First-principles data

Compound, Symmetry, Method, Result
ordered Rb0.5Li0.5FeI4, P-3, r2SCAN+U+rVV10, m_h* (ab plane) 3.4 m₀; effective hole mass along the crystallographic c axis 2.6 m₀
KLiI2, Cmcm, r2SCAN+rVV10, "effective hole mass along the crystallographic c axis 0.49 m₀; m_h* along b 2.9 m₀; a-axis hole mass m_h,a 7.0 m₀"
BaMn2O4, P21/m, r2SCAN+U, "m_h* along b 0.45 m₀; a-axis hole mass m_h,a 2.1 m₀"
Tl5Ag3(P2S6)2, C2/c, r2SCAN+rVV10, hole effective mass m_h* at 2° from [100] 0.76 m₀; m_h* along b 3.6 m₀; m* of holes at 2° from the normal to (001) 4.8 m₀
ordered Rb1.5Na0.5AgSb, Pm, r2SCAN+rVV10, m* of holes at 7° from the normal to (001) 1.6 m₀; m_h* along b 3.0 m₀; hole effective mass m_h* at 7° from [100] 6.1 m₀
C12H34Cl2N4O2P2Pt, P-1, r2SCAN+rVV10, hole effective mass m_h* at 11° from [100] 13 m₀; effective mass of holes at 15° to the b-axis 44 m₀
T1-phase NaNbO3, -, DFT-r2SCAN, "m_h* along b 1.3 m₀; effective hole mass along the crystallographic c axis 1.3 m₀; a-axis hole mass m_h,a 39 m₀"
ordered Hf0.5Ti0.5O2, Cmmm, DFT-r2SCAN, "m_h* along b 1.8 m₀; a-axis hole mass m_h,a 2.0 m₀; effective hole mass along the crystallographic c axis 2.2 m₀"
BaAgMgCl6, C2, r2SCAN+rVV10, m_h* along b 2.0 m₀; hole effective mass m_h* at 3° from [100] 14 m₀
Rb3NaU3Se8, C2/m, r2SCAN+rVV10, "m_h* along b 6.2 m₀; a-axis hole mass m_h,a 8.8 m₀"
Li2MgGeCl6, R3, DFT-r2SCAN, m_h* (ab plane) 5.3 m₀; effective hole mass along the crystallographic c axis 12 m₀
AgPdGaO4, Imma, DFT-r2SCAN, "m_h* along b 1.9 m₀; a-axis hole mass m_h,a 2.8 m₀; effective hole mass along the crystallographic c axis 3.3 m₀"
C15H8BrCl2FO, Pc, r2SCAN+rVV10, hole effective mass m_h* at 21° from [100] 2.6 m₀; effective mass of holes at an angle of 18° to [101] 13 m₀
BaMo3(BO3)4, C2, r2SCAN+U, hole effective mass m_h* at 4° from [100] 16 m₀; m_h* along b 34 m₀; m* of holes at 4° from the normal to (001) 47 m₀
BaSrTiSe4, P21/m, r2SCAN+rVV10, m_h* along b 0.41 m₀; hole effective mass at 10 degrees from the crystallographic c direction 3.1 m₀; effective mass of holes at 10° to the bc-plane normal 8.4 m₀
CsInNpBr6, P312, r2SCAN+rVV10, m_h* (ab plane) 10 m₀; effective hole mass along the crystallographic c axis 9.1 m₀
CeBiNSe2, P4/nmm, r2SCAN+rVV10, m_h* (ab plane) 0.89 m₀
Ce7BBr12, R-3, r2SCAN+U, effective hole mass along the crystallographic c axis 1.3 m₀
VO2F, Cc, DFT-r2SCAN, effective hole mass along the crystallographic c axis 3.6 m₀; m_h* along b 11 m₀
SmMo2SbO9, C2/c, DFT-r2SCAN, effective mass of holes at an angle of 6° to [10−1] 6.1 m₀; effective mass of holes at an angle of 7° to [101] 18 m₀; m_h* along b 44 m₀
CsCa2Cr2H11, I4/mmm, DFT-r2SCAN, m_h* (ab plane) 8.2 m₀
Ca2Ti6O11N2, Cm, DFT-r2SCAN, m_h* along b 10 m₀; effective mass of holes at an angle of 24° to [101] 16 m₀
YAsOSe2, P4/nmm, r2SCAN+rVV10, m_h* (ab plane) 0.032 m₀; effective hole mass along the crystallographic c axis 30 m₀
Ca3B2N4, C2/m, DFT-r2SCAN, m_h* along b 0.62 m₀; effective mass of holes at 12° to the bc-plane normal 1.2 m₀; hole effective mass at 12 degrees from the crystallographic c direction 4.0 m₀
CoBrF, C2/m, r2SCAN+U+rVV10, m_h* along b 0.39 m₀; effective mass of holes at an angle of 25° to [101] 6.0 m₀
USnS4, C2/m, r2SCAN+rVV10, hole effective mass at 8 degrees from the crystallographic c direction 0.97 m₀; m_h* along b 1.5 m₀; effective mass of holes at 8° to the bc-plane normal 9.1 m₀
CsKPo, P4/nmm, r2SCAN+rVV10, m_h* (ab plane) 1.4 m₀; effective hole mass along the crystallographic c axis 18 m₀
C3H7N9O, P21/c, r2SCAN+rVV10, hole effective mass at 3 degrees from the crystallographic c direction 4.3 m₀; m_h* along b 12 m₀; effective mass of holes at 3° to the bc-plane normal 30 m₀
Cs2BeO2, P21/c, DFT-r2SCAN, m_h* along b 3.2 m₀; effective mass of holes at 14° to the bc-plane normal 17 m₀; hole effective mass at 14 degrees from the crystallographic c direction 26 m₀
NaLiU2S5, I4/m, DFT-r2SCAN, m_h* (ab plane) 5.0 m₀; effective hole mass along the crystallographic c axis 26 m₀
Mn2InO5, Pbam, r2SCAN+U, "a-axis hole mass m_h,a 1.8 m₀; m_h* along b 2.6 m₀; effective hole mass along the crystallographic c axis 6.0 m₀"
Y2Pa2Se7, Imm2, DFT-r2SCAN, "a-axis hole mass m_h,a 2.5 m₀; effective hole mass along the crystallographic c axis 7.9 m₀; m_h* along b 22 m₀"